Computed values

When Ni adatom on monolayer MoS2, biaxial tensile strain ε = 3%, single-adatom limit is calculated with transition-state theory on rev-vdW-DF2 with r2SCAN+rVV10's prefactor (remark: the same calculation in r2SCAN+rVV10 missed its lab check on barriers), the per-path rate constant for hopping in the lowest-barrier direction at 25 °C is 1.2 s⁻¹, the per-path rate constant for hopping in the lowest-barrier direction at 100 °C is 400 s⁻¹, the per-path rate constant for hopping in the lowest-barrier direction at 250 °C is 310000 s⁻¹ and the per-path rate constant for hopping in the lowest-barrier direction at 400 °C is 1.2e+07 s⁻¹.

We ran HSE06//r2SCAN+rVV10 on originally adsorbate-free amorphous Al2O3 following oxygen-to-fluorine exchange (5.4 O removed per nm², 2 F added per O removed) (1.11 nm² cell) (remark: a rebuilt layer, which a real surface needn't reach; one patch of a glass that a learned potential made; the slab may be too thin) and found that its modification-induced vacuum level shift, measured against the potential deep inside the slab is 1.75 eV.

When an O atom (bonded to 1 Ga at 1.97 Å and 2 Hf at 2.09 to 2.16 Å; 2.5 Å from the defect's centre; 0.6 Å into the amorphous HfO2 from the interface) at an O vacancy (charge 0; 0.5 Å into the amorphous In3GaZn2O8 from the interface) in a stack of amorphous HfO2 on an amorphous In3GaZn2O8 substrate is calculated with PBEsol ΔSCF on HSE06 geometries (remark: atoms' shifts narrowly missed their lab check; one small model of the interface), the ΔBE(O 1s) vs. the interior mean of defect-free amorphous HfO2 is -0.01 eV, the initial-state contribution to the O 1s core-level shift relative to the mean line position inside defect-free amorphous HfO2 is 0.21 eV and the final-state term in ΔE_B(O 1s), taking the interior mean of the defect-free amorphous HfO2 as zero is -0.22 eV.

We ran r2SCAN-D4//ωB97X-D3(BJ) on the gas-phase ligand exchange Ir(CH2CHCHCH2)Cp + Al(CH3)3 → Ir(CH2CHCHCH2)(CH3) + Al(CH3)2Cp (remark: not checked against measurements) and found that its ΔH of reaction at 298 K is 161.9 kJ/mol.

We ran ωB97M(2) with measured sublimation enthalpies on the reaction Ru(hfac)2(CO)2(g) + SiH(CH3)3(g) → Ru(s) + SiH3OC(CF3)(CHC(CF3)(O))(g) + Hhfac(g) + 3/2 C2H4(g) + 2 CO(g) (Hhfac: hexafluoroacetylacetone (enol), hfac: hexafluoroacetylacetonate) (remark: the same calculation in ωB97M-V missed its lab check) and found that its reaction enthalpy at 298 K is 4.06 eV.

When the band of the torsion of OH bonded to Si (one mode per cell) at the reacting site before the step Hf-O-H* + ZrCl4 → Hf-O-ZrCl3* + HCl (earlier: HfCl4 binds at O-H and loses Cl as HCl, then H2O replaces the grafted group's Cl with OH, releasing HCl (three times)) on α-cristobalite SiO2(101) with a single-silanol density of 4.9 nm⁻² (1.6 nm² cell) is calculated with rev-vdW-DF2 (remark: such values missed their lab check in r2SCAN+rVV10), the harm. freq. is 799 cm^-1.

We ran HSE06 on a regular Si-Si bond with added H and F near the interface of SiO2 on Si(001) (model 3) (1.6 Å into the Si from interface 1) (remark: one site in one model; its depth differs with its charge; not checked against measurements) and found that its binding energy of H and F relative to the free atoms (positive = bound), charge 0 in initial and final configurations is 6.71 eV, its binding energy (positive if bound) relative to a free H atom and a free F atom (Fermi level at the VBM of Si) is 6.71 eV, its binding energy (positive if bound) relative to a free H atom and a free F atom (Fermi level at mid-gap of Si) is 6.71 eV and its binding energy (positive if bound) relative to a free H atom and a free F atom (Fermi level at the CBM of Si) is 6.71 eV.

We ran RPBE on zirconium nitride (Fm-3m) (in biaxial tension in (110), equal strains in the plane, free along its normal) (remark: past the first instability in r2SCAN) and found that its mean in-plane Cauchy stress at a biaxial strain of 10% is 33.0 GPa, its mean in-plane Cauchy stress at a biaxial strain of 12% is 36.8 GPa, its mean in-plane Cauchy stress at a biaxial strain of 14% is 39.8 GPa, its mean in-plane Cauchy stress at a biaxial strain of 16% is 42.1 GPa, its mean in-plane Cauchy stress at a biaxial strain of 18% is 43.8 GPa and its mean in-plane Cauchy stress at a biaxial strain of 20% is 44.8 GPa.

We ran RPBE//r2SCAN+rVV10 on the removal of one surface atom as SiS(g) on initially clean, unterminated 4H-SiC(11-20) after adsorbing 7.5 nm⁻² of S (1.07 nm² cell) (remark: not checked against measurements; an upper bound) and found that its E_removal (easiest site found, any ligands from the surface) is 4.30 eV.

When NH2OH + SiH3(GeH3) → SiH3(ONH2) + GeH4 (in water) (undissociated molecules at 1 mol/L in pure water, no explicit solvent) is calculated with PBE0-D3(BJ)/SMD//B3LYP-D4 (remark: checked against only a few measurements), the ΔG of reaction (25 °C) is -40.9 kJ/mol.

We ran r2SCAN+rVV10 on the band of the torsion of CH3 bonded to N (one mode per cell) at the reacting site after the step Hf(NMe2)4 → Hf(NMe2)3* + NMe2* on bare GaN(10-10) surface (1.0 nm² cell) (remark: the product may have lower forms) and found that its harm. freq. is 384 cm^-1.

We ran B3LYP-D4/C-PCM on the third transition state in the aqueous oxidation of the Si-Si bond of Si(OH)3-SiH2CH3 (a cluster model of carbon-doped silicon) by peracetic acid (3 further explicit waters, etchant at 1 mol/L, multistep oxidation; at this point: Si-O forms, Si-Si breaks, O-O breaks and H transfer) and found that its Si–Si_LG distance (LG: leaving group) is 2.419 angstrom and its imaginary-mode frequency ν_i (magnitude) is 440 cm^-1.

We ran RPBE on r2SCAN geometries on Fe diffusing interstitially in titanium carbide (Fm-3m) (remark: not checked against measurements) and found that its migration barrier in all three dimensions is 0.82 eV and its formation energy of the highest transition state for Fe migration, referenced to bulk Fe is 6.43 eV.

When the band of the Ge-H stretch of GeH bonded to three Si (one mode per cell) at the reacting site after the step O-H* + HfCl4 → O-HfCl3* + HCl on Si0.5Ge0.5(100), with OH on each dimer's Si and H on its Ge, on alternate sides of the row (1.2 nm² cell) is calculated with rev-vdW-DF2 (remark: not checked against measurements; one random arrangement of the alloy; the product may have lower forms), the infrared band strength per cell for out-of-plane polarisation is 13 km/mol.

We ran PBEsol on polar orthorhombic (Pca21) HfO2 with Sn on 6.25% of the cation sites ((001) film at 0% biaxial strain, one quasi-random Hf30Sn2O64 cell, uniform polarization reversal with the polar and spacer layers swapping roles) (remark: the same calculation in r2SCAN+rVV10 missed its lab check; real films switch at far lower fields) and found that its intrinsic coercive field from the maximum slope of the switching path, forward is 16.6 MV/cm and its intrinsic coercive field from the maximum slope of the switching path, backward is 16.7 MV/cm.

When the reaction Al(hfac)Cl2* → Al(hfac)Cl* + Cl* on Al/Cu-terminated η2-CuAl(001) (axes b < c < a) (hfac: hexafluoroacetylacetonate) is calculated with harmonic transition-state theory on r2SCAN+rVV10//rev-vdW-DF2 (remark: the same calculation in rev-vdW-DF2 missed its lab check on barriers), the log10 of the forward rate constant in s⁻¹ at 200 °C is 11.3, the log10 of the forward rate constant in s⁻¹ at 300 °C is 11.5, the log10 of the forward rate constant in s⁻¹ at 400 °C is 11.7, the log10 of the reverse rate constant in s⁻¹ at 300 °C, per site at unit coverages is 8.6 and the log10 of the reaction probability per incident gas molecule at 300 °C is 0.0.

When Ir_i in amorphous Ta2O5 (Fermi level at mid-gap) is calculated with r²SCAN (remark: not checked against measurements; a learned potential made the glass), the lowest-energy charge state is 3 e.

We ran r²SCAN on Zn diffusion via vacancies in niobium nitride (P-6m2) (on Nb's site, paired with a vacancy of Nb) and found that its Q_B(Zn, TS) from Bader charge analysis is 0.96 e, its Zn magnetic moment at the saddle point is 0.03 μB, its relaxation volume ΔV_rel at the transition state is -2.9 Å³, its minimum Zn-N distance at the transition state is 2.23 angstrom and its minimum Zn-Nb distance at the transition state is 2.79 angstrom.

When the gallium oxide(-201) surface (C2/m) (β-gallia-type structure, axes b < c < a, β = 104°, 18.8 Å slab, relaxed in the 1×1 cell, a corrugated cut whose sides interlock by 0.03 Å, with Ga outermost on both sides, for the O atom 0.87 Å below the outermost atom) is calculated with r²SCAN, the outward displacement from the ideal bulk position is -0.59 angstrom, the in-plane shift Δr_∥ from the bulk lattice site is 1.00 angstrom, the net Bader charge is -1.26 e and the nearest O–Ga separation is 1.803 angstrom.

When the reaction Zn(py)* + pyridine(g) → Zn(py)2* (py = pyridine) at a top Zn atom (originally bonded to 4 Cl) on δ-ZnCl2(100) (1.82 nm² cell) is calculated with r2SCAN+rVV10 (remark: not checked against measurements), the reaction energy of ligand uptake is -0.90 eV.

When the exchange reaction NbH3Cl2(g) + SiH4(g) → NbH4Cl(g) + SiH3Cl(g) is calculated with PBE0-D3(BJ)//ωB97X-D3(BJ) (remark: not checked against measurements; the saddle lies below the separated products), the activation enthalpy at 298 K relative to the separated reactants on the singlet surface is 57.2 kJ/mol.

When an O atom (bonded to 3 In and 1 Zn; 2.96 Å from the defect) at interstitial H (charge -1; as H on metal; nearest metals Zn at 1.6 Å, Zn at 2.4 Å, In at 2.7 Å, In at 3.3 Å and In at 3.4 Å) in amorphous In-Zn-O with In:Zn = 2:1 is calculated with r²SCAN (remark: not checked against measurements; a learned potential made the glass; usually not the lowest form at this charge; without the cell's charged background, about 0.2 eV higher per unit of positive charge; with the core hole its sign may differ), the initial-state ΔBE(O 1s) vs. the O mean in the defect-free film is 0.10 eV and the change in the atom's initial-state O 1s binding energy on introducing the defect is -0.08 eV.

When an Y-on-Al substitution in ordered In0.5Al0.5P (P-4m2) is calculated with r2SCAN with HSE06 band edges, the stable dopant charge state q (the only one) is 0.00 e.

We ran r2SCAN on HSE06 geometries on an Os-on-Si substitution in beta-silicon nitride (charge +1, spin 1/2, about Cs symmetry, nucleus: Si with 4 N at 1.73 to 1.75 Å, 3.26 Å from the atom with the most spin, mean of 2 alike) (remark: the isotropic part lacks core polarization) and found that its isotropic hyperfine interaction with the ²⁹Si nucleus is -25.0 MHz and its anisotropic HF interaction constant b for ²⁹Si (defined by A∥ = a + 2b) is -2.15 MHz.